Relaxed structures from a DFT study of Si on Al's site at the As core of the 30° Shockley partial in AlAs (F-43m)

They can include metastable forms and reference structures, such as a clean host or a free molecule. Learned potentials proposed many of the starting structures, and made any amorphous part.

The defect in the dipole's cell (Al287As288Si, net moment 1 μB), relaxed in r2SCAN:
576
Lattice="21.4726 -19.6914 0.9582 20.3661 19.6914 -0.876 0 0 16.0645" pbc="T T T"
As 12.514 9.417 -0.378
Al 14.851 10.23 -0.255
Al 28.798 10.231 -0.316
As 17.217 6.138 -0.207
As 24.195 6.142 -0.177
Al 19.541 6.952 -0.174
Al 26.507 6.958 -0.232
As 19.518 9.411 -0.187
As 26.483 9.426 -0.235
Al 21.838 10.228 -0.181
As 14.879 12.694 -0.228
Al 17.212 13.511 -0.152
Al 24.159 13.514 -0.174
Al 24.261 3.68 -0.121
As 21.847 12.687 -0.144
As 17.275 15.97 -0.062
As 24.187 15.97 -0.095
Al 15.189 0.399 0.036
Al 22.071 0.403 0.025
Al 19.608 16.807 -0.038
As 12.925 -0.453 0.096
Al 26.908 -2.864 0.222
Al 13.001 -2.906 0.268
As 29.342 -6.954 0.381
As 31.692 -3.599 0.369
Si 10.736 -6.231 0.474
Al 31.671 -6.084 0.472
As 10.72 -3.882 0.475
As 8.468 -6.982 0.585
Al 6.12 -2.867 0.725
Al 34.046 -2.82 0.827
As 6.21 -0.408 0.883
Al 3.954 0.434 0.959
As 41.273 -0.421 1.07
Al 38.975 0.411 1.133
As 34.21 -0.375 1.227
As 4.241 2.884 1.21
Al 6.606 3.669 1.278
As 6.658 6.137 1.374
Al 34.545 3.747 1.478
As 34.586 6.199 1.514
Al 9.003 6.929 1.549
As 32.237 3.021 1.635
Al 11.347 10.264 1.607
As 11.431 2.804 1.664
As 13.705 6.132 1.706
Al 29.954 6.997 1.657
As 29.935 9.45 1.682
Al 13.75 3.668 1.78
Al 27.723 3.679 1.826
As 20.71 6.135 1.841
As 27.662 6.144 1.77
Al 23.027 6.949 1.831
Al 16.035 6.951 1.787
As 16.024 9.413 1.765
As 22.999 9.408 1.821
Al 18.351 10.229 1.819
Al 25.312 10.221 1.785
As 25.322 12.676 1.807
As 30.079 -0.431 1.917
As 18.458 2.863 1.888
As 25.42 2.859 1.891
Al 20.776 3.677 1.9
As 18.37 12.69 1.857
Al 20.693 13.513 1.873
Al 23.062 16.812 1.939
As 9.548 -0.622 1.994
As 23.256 -0.422 2.034
Al 18.604 0.41 2.045
Al 25.562 0.401 2.001
As 20.743 15.972 1.962
As 16.3 -0.411 2.088
Al 11.718 0.376 2.065
As 18.758 -16.816 2.21
Al 21.075 -15.987 2.172
As 21.144 -13.526 2.249
Al 21.14 -6.147 2.249
As 21.08 -3.691 2.176
Al 16.435 -2.862 2.202
Al 23.398 -2.876 2.18
Al 16.53 -12.692 2.308
Al 23.469 -12.708 2.257
As 16.534 -10.235 2.332
As 23.492 -10.246 2.283
Al 18.849 -9.421 2.285
Al 25.821 -9.434 2.325
As 18.821 -6.963 2.266
As 25.811 -6.972 2.295
Al 14.191 -6.135 2.323
As 14.128 -3.689 2.296
As 28.098 -3.691 2.27
Al 30.421 -2.833 2.306
Al 32.211 0.667 2.302
Al 11.881 -9.463 2.437
As 11.851 -6.977 2.433
Al 28.141 -6.15 2.365
As 30.497 -10.281 2.466
As 32.841 -6.947 2.512
Al 9.535 -2.973 2.487
Al 7.256 -6.178 2.64
Al 35.185 -6.159 2.727
As 7.238 -3.748 2.695
As 35.24 -3.697 2.816
Al 37.593 -2.885 2.912
Al 7.522 0.388 2.858
As 2.846 -0.417 2.973
Al 0.554 0.42 3.032
As 37.815 -0.43 3.118
Al 35.514 0.372 3.217
As 7.806 2.825 3.288
As 35.664 2.856 3.446
Al 33.427 7.006 3.533
Al 10.176 3.584 3.6
As 10.18 6.072 3.589
As 12.514 9.415 3.638
Al 31.143 3.821 3.675
As 31.102 6.258 3.663
Al 12.508 6.937 3.69
Al 28.774 10.238 3.709
As 14.946 2.855 3.827
As 28.887 2.859 3.823
As 17.213 6.134 3.809
As 24.191 6.134 3.837
Al 19.539 6.949 3.842
Al 26.501 6.953 3.783
As 19.518 9.409 3.828
As 26.469 9.411 3.782
Al 14.848 10.233 3.761
Al 21.839 10.228 3.834
As 14.871 12.699 3.79
Al 24.173 13.513 3.838
As 21.948 2.857 3.916
Al 17.274 3.676 3.878
Al 24.255 3.675 3.892
As 21.856 12.688 3.867
Al 17.204 13.512 3.866
As 24.206 15.974 3.923
As 19.794 -0.419 4.046
As 26.689 -0.423 4.043
Al 22.093 0.402 4.03
Al 28.993 0.379 3.962
As 17.258 15.972 3.963
Al 19.589 16.806 3.981
Al 15.098 0.407 4.077
As 22.222 -16.81 4.174
Al 17.6 -15.996 4.232
Al 24.555 -15.984 4.181
As 17.603 -3.694 4.205
As 24.575 -3.698 4.21
Al 19.912 -2.873 4.174
Al 26.898 -2.871 4.244
As 12.778 -0.424 4.178
As 17.668 -13.529 4.302
As 24.628 -13.523 4.267
Al 19.984 -12.707 4.264
Al 26.965 -12.713 4.329
As 20.001 -10.244 4.291
As 26.997 -10.246 4.346
Al 15.374 -9.425 4.345
Al 22.323 -9.428 4.287
As 15.33 -6.971 4.326
As 22.305 -6.968 4.265
Al 24.632 -6.156 4.289
Al 17.65 -6.148 4.268
Al 12.961 -2.871 4.307
As 13.06 -10.231 4.427
Al 29.333 -9.427 4.449
As 29.345 -6.949 4.397
As 31.706 -3.59 4.381
Al 10.676 -6.143 4.504
Al 31.676 -6.08 4.486
As 10.664 -3.687 4.529
As 8.396 -7.003 4.62
Al 6.154 -2.889 4.749
Al 34.083 -2.851 4.83
As 6.367 -0.428 4.88
Al 32.28 0.667 4.891
Al 4.055 0.42 4.97
As 41.213 -0.421 5.096
Al 38.917 0.414 5.167
As 4.256 2.877 5.223
As 34.418 -0.442 5.261
Al 6.61 3.679 5.282
As 6.66 6.144 5.384
Al 34.565 3.759 5.474
As 34.588 6.212 5.524
Al 9.004 6.934 5.56
Al 11.347 10.266 5.622
As 11.393 2.786 5.698
As 32.279 3 5.654
As 13.694 6.118 5.725
Al 29.946 7.011 5.689
As 29.936 9.455 5.7
Al 13.737 3.651 5.803
Al 27.713 3.682 5.816
As 27.657 6.143 5.783
Al 16.029 6.944 5.803
Al 23.026 6.945 5.846
As 16.02 9.407 5.778
As 22.992 9.403 5.838
Al 18.349 10.224 5.833
Al 25.305 10.214 5.802
As 25.295 12.668 5.839
As 18.466 2.863 5.901
As 25.412 2.857 5.904
Al 20.782 3.677 5.915
As 20.71 6.133 5.856
As 18.37 12.685 5.868
Al 20.693 13.51 5.884
Al 23.055 16.811 5.947
As 30.275 -0.364 5.96
Al 18.634 0.41 6.035
Al 25.53 0.399 6.031
As 20.74 15.969 5.97
As 16.342 -0.421 6.052
As 23.233 -0.426 6.06
As 18.742 -16.814 6.228
Al 21.062 -15.985 6.19
As 21.076 -3.694 6.196
Al 16.446 -2.873 6.207
Al 23.393 -2.879 6.199
Al 11.652 0.382 6.241
As 21.138 -13.523 6.266
Al 16.531 -12.685 6.322
Al 23.463 -12.7 6.273
As 16.528 -10.229 6.349
As 23.491 -10.239 6.299
Al 18.844 -9.419 6.302
Al 25.822 -9.426 6.343
As 18.81 -6.962 6.281
As 25.818 -6.962 6.312
Al 14.187 -6.166 6.349
Al 21.132 -6.15 6.264
As 14.15 -3.714 6.282
As 28.122 -3.669 6.282
Al 30.451 -2.796 6.318
As 11.89 -7.022 6.437
Al 28.15 -6.134 6.38
As 30.498 -10.279 6.48
Al 11.892 -9.464 6.452
As 32.838 -6.945 6.529
Al 9.536 -3.009 6.639
Al 7.232 -6.211 6.652
As 7.231 -3.77 6.735
Al 35.181 -6.158 6.754
As 35.226 -3.696 6.858
Al 37.576 -2.877 6.939
As 2.845 -0.414 6.943
Al 0.554 0.422 7.015
Al 7.354 0.437 6.986
As 9.536 -0.604 7.25
As 37.761 -0.416 7.174
Al 35.462 0.439 7.304
As 7.777 2.858 7.313
As 35.658 2.902 7.474
Al 10.166 3.605 7.632
As 10.173 6.086 7.606
Al 33.425 6.998 7.555
Al 31.119 3.756 7.666
As 31.11 6.208 7.668
Al 12.507 6.942 7.707
As 12.514 9.418 7.654
Al 28.766 10.234 7.72
As 14.968 2.859 7.838
As 28.852 2.881 7.83
As 17.218 6.142 7.824
Al 26.497 6.943 7.8
As 19.515 9.41 7.845
As 26.465 9.4 7.798
Al 14.851 10.229 7.777
As 14.879 12.693 7.804
Al 29.026 0.431 7.913
As 21.948 2.855 7.936
Al 17.287 3.687 7.889
Al 24.258 3.673 7.911
As 24.186 6.131 7.855
Al 19.542 6.952 7.858
Al 21.834 10.225 7.851
As 21.837 12.683 7.888
Al 17.213 13.51 7.88
Al 24.148 13.503 7.859
As 24.17 15.96 7.939
As 26.725 -0.414 8.031
As 17.27 15.97 7.971
Al 19.601 16.806 7.996
As 12.993 -0.46 8.13
As 19.773 -0.417 8.072
Al 15.24 0.417 8.059
Al 22.077 0.4 8.056
As 22.222 -16.809 8.184
Al 24.555 -15.982 8.191
As 17.598 -3.692 8.226
As 24.582 -3.693 8.224
Al 19.908 -2.871 8.193
Al 17.603 -15.985 8.256
As 17.666 -13.519 8.32
As 24.627 -13.522 8.278
Al 19.983 -12.702 8.282
Al 26.965 -12.718 8.345
As 20 -10.24 8.307
Al 22.322 -9.424 8.304
As 22.303 -6.965 8.281
Al 24.631 -6.151 8.304
Al 17.652 -6.148 8.293
Al 13.019 -2.919 8.303
Al 26.907 -2.865 8.253
As 26.996 -10.249 8.362
Al 15.365 -9.426 8.368
As 15.339 -6.971 8.358
As 29.341 -6.952 8.413
As 31.691 -3.598 8.402
As 13.051 -10.238 8.458
Al 29.331 -9.429 8.465
Al 10.745 -6.305 8.498
Al 31.671 -6.083 8.504
As 10.783 -3.897 8.502
As 8.405 -7.017 8.628
Al 6.102 -2.894 8.756
Al 34.046 -2.819 8.859
As 6.148 -0.426 8.914
Al 3.906 0.445 9.003
As 41.259 -0.422 9.104
Al 38.965 0.413 9.165
As 4.234 2.889 9.245
As 34.21 -0.374 9.259
Al 6.599 3.683 9.317
As 6.654 6.146 9.41
Al 34.542 3.754 9.513
As 34.58 6.208 9.553
Al 9.001 6.935 9.584
Al 11.347 10.266 9.639
As 11.443 2.82 9.69
As 32.236 3.021 9.667
As 13.709 6.14 9.738
Al 29.952 7.001 9.688
As 29.938 9.448 9.707
As 9.599 -0.612 9.799
Al 13.766 3.68 9.812
As 27.661 6.14 9.801
Al 16.04 6.955 9.82
As 16.025 9.416 9.798
Al 25.307 10.22 9.813
As 25.303 12.675 9.849
As 18.463 2.864 9.919
As 25.419 2.857 9.924
Al 20.779 3.678 9.932
Al 27.722 3.678 9.859
As 20.71 6.135 9.873
Al 23.026 6.948 9.863
As 22.994 9.406 9.854
Al 18.353 10.23 9.853
As 18.37 12.69 9.891
Al 20.693 13.511 9.91
As 30.079 -0.43 9.95
Al 25.562 0.399 10.035
As 20.736 15.97 9.995
Al 23.053 16.807 9.973
As 16.327 -0.415 10.112
As 23.256 -0.423 10.07
Al 11.796 0.404 10.06
Al 18.623 0.411 10.075
As 18.754 -16.814 10.242
Al 21.069 -15.984 10.206
As 21.08 -3.692 10.211
Al 16.448 -2.869 10.232
Al 23.398 -2.877 10.214
As 21.14 -13.523 10.28
Al 16.525 -12.688 10.343
Al 23.465 -12.705 10.29
As 23.489 -10.244 10.314
Al 18.843 -9.419 10.32
As 18.813 -6.962 10.304
As 25.809 -6.971 10.327
Al 21.134 -6.148 10.284
As 14.153 -3.711 10.323
As 28.097 -3.69 10.302
Al 30.421 -2.833 10.338
Al 32.212 0.668 10.335
As 16.526 -10.23 10.369
Al 25.819 -9.432 10.359
Al 14.184 -6.165 10.377
Al 28.14 -6.149 10.397
Al 9.568 -3.013 10.424
As 30.496 -10.277 10.498
Al 11.893 -9.461 10.494
As 11.889 -7.018 10.534
As 32.841 -6.946 10.544
Al 7.239 -6.196 10.641
As 7.257 -3.75 10.711
Al 35.185 -6.158 10.76
As 35.239 -3.697 10.848
Al 7.5 0.407 10.806
Al 37.592 -2.885 10.946
As 2.82 -0.421 11.009
Al 0.535 0.422 11.067
As 37.813 -0.43 11.153
Al 35.513 0.372 11.25
As 7.824 2.822 11.308
As 35.662 2.857 11.477
Al 10.196 3.593 11.639
As 10.183 6.078 11.618
Al 33.427 7.008 11.583
Al 31.143 3.821 11.708
As 31.102 6.257 11.694
Al 12.513 6.941 11.724
As 12.515 9.418 11.671
Al 28.773 10.24 11.723
As 17.217 6.138 11.842
Al 26.501 6.954 11.812
As 26.47 9.412 11.811
Al 14.849 10.235 11.795
As 14.871 12.701 11.823
As 14.954 2.861 11.857
As 28.887 2.859 11.857
Al 17.281 3.68 11.909
Al 24.255 3.676 11.924
As 24.191 6.135 11.869
Al 19.542 6.952 11.875
As 19.521 9.411 11.862
Al 21.841 10.23 11.868
As 21.859 12.69 11.908
Al 17.205 13.512 11.9
Al 24.177 13.515 11.879
As 24.214 15.976 11.949
Al 28.993 0.379 11.996
As 21.948 2.858 11.95
As 17.259 15.972 11.996
Al 19.589 16.806 12.016
As 19.793 -0.418 12.085
As 26.689 -0.422 12.077
Al 15.118 0.412 12.084
Al 22.093 0.402 12.066
As 22.218 -16.808 12.206
Al 24.551 -15.981 12.219
As 17.606 -3.693 12.243
As 24.575 -3.697 12.244
Al 19.914 -2.872 12.21
As 12.808 -0.43 12.159
Al 17.598 -15.995 12.265
As 17.667 -13.528 12.334
As 24.626 -13.521 12.3
Al 19.983 -12.706 12.297
As 20 -10.244 12.323
Al 22.323 -9.427 12.32
As 22.305 -6.967 12.298
Al 24.632 -6.155 12.322
Al 17.652 -6.147 12.316
Al 12.97 -2.879 12.306
Al 26.898 -2.87 12.278
Al 26.963 -12.713 12.368
As 26.996 -10.245 12.38
Al 15.373 -9.424 12.39
As 15.332 -6.971 12.387
As 29.345 -6.949 12.429
As 31.705 -3.59 12.413
As 13.059 -10.23 12.491
Al 29.332 -9.426 12.483
Al 10.679 -6.148 12.508
Al 31.676 -6.079 12.519
As 10.672 -3.693 12.5
As 8.396 -7 12.633
Al 6.163 -2.88 12.757
Al 34.083 -2.851 12.863
As 6.387 -0.421 12.863
Al 32.28 0.666 12.924
Al 4.067 0.418 12.978
As 41.211 -0.422 13.136
Al 38.915 0.413 13.203
As 34.418 -0.443 13.294
As 4.263 2.873 13.25
Al 6.622 3.662 13.319
As 6.665 6.132 13.414
Al 34.567 3.752 13.509
As 34.594 6.203 13.562
Al 9.007 6.93 13.596
As 11.414 2.8 13.72
As 32.279 2.999 13.687
Al 29.948 7.005 13.718
As 29.931 9.453 13.722
Al 11.347 10.266 13.655
Al 13.745 3.66 13.836
Al 27.713 3.683 13.849
As 13.701 6.126 13.757
As 27.657 6.147 13.814
Al 16.034 6.949 13.836
As 16.023 9.411 13.811
Al 25.313 10.22 13.83
As 18.464 2.864 13.935
As 25.411 2.859 13.937
Al 20.781 3.678 13.949
As 20.713 6.136 13.889
Al 23.029 6.949 13.878
As 23 9.408 13.872
Al 18.352 10.228 13.867
As 18.373 12.688 13.902
As 25.323 12.674 13.881
Al 20.696 13.513 13.92
As 30.275 -0.365 13.993
As 20.749 15.972 14.001
Al 23.068 16.815 13.976
As 16.32 -0.415 14.089
As 23.232 -0.424 14.096
Al 18.619 0.41 14.07
Al 25.529 0.401 14.065
Al 21.063 -15.986 14.224
As 21.076 -3.692 14.233
Al 16.441 -2.866 14.237
Al 23.393 -2.877 14.233
Al 11.646 0.377 14.178
As 18.743 -16.815 14.26
As 21.139 -13.524 14.298
Al 23.464 -12.701 14.308
As 23.492 -10.24 14.331
Al 18.85 -9.42 14.337
As 18.821 -6.963 14.319
As 25.82 -6.963 14.344
Al 21.139 -6.148 14.3
As 14.135 -3.699 14.312
As 28.123 -3.669 14.315
Al 16.535 -12.689 14.358
As 16.535 -10.232 14.385
Al 25.823 -9.426 14.377
Al 14.19 -6.141 14.405
Al 28.152 -6.134 14.413
Al 30.451 -2.796 14.351
As 30.498 -10.281 14.513
Al 11.879 -9.463 14.511
As 11.843 -6.981 14.545
As 32.838 -6.946 14.561
Al 9.532 -2.978 14.575
Al 7.254 -6.18 14.65
Al 35.18 -6.157 14.786
As 7.234 -3.75 14.755
As 35.226 -3.696 14.89
Al 37.577 -2.878 14.973
As 9.6 -0.613 14.994
As 2.87 -0.413 14.966
Al 0.573 0.42 15.045
Al 7.433 0.403 14.98
As 37.764 -0.419 15.21
Al 35.464 0.434 15.338
As 7.793 2.837 15.342
As 35.662 2.894 15.506
As 10.178 6.077 15.637
Al 33.428 6.99 15.587
Al 10.173 3.59 15.662
Al 31.12 3.755 15.699
As 31.111 6.209 15.7
Al 12.507 6.94 15.739
Al 29.027 0.431 15.945
As 14.958 2.85 15.873
As 28.853 2.883 15.862
Al 17.277 3.681 15.924
As 21.95 2.86 15.969
As 19.762 -0.413 16.107
As 26.726 -0.413 16.063
As 22.228 -16.81 16.214
Al 24.563 -15.987 16.222
Al 19.903 -2.867 16.226
Al 17.607 -15.989 16.289
As 24.631 -13.525 16.308
Al 19.987 -12.705 16.315
As 20.006 -10.243 16.34
Al 22.327 -9.425 16.337
As 22.31 -6.966 16.313
Al 24.636 -6.151 16.337
Al 17.663 -6.141 16.325
As 17.589 -3.685 16.259
As 24.584 -3.692 16.257
As 17.672 -13.525 16.353
Al 26.97 -12.724 16.375
As 26.998 -10.254 16.393
Al 15.375 -9.427 16.401
As 15.347 -6.968 16.39
As 13.06 -10.241 16.491
Al 29.332 -9.432 16.497
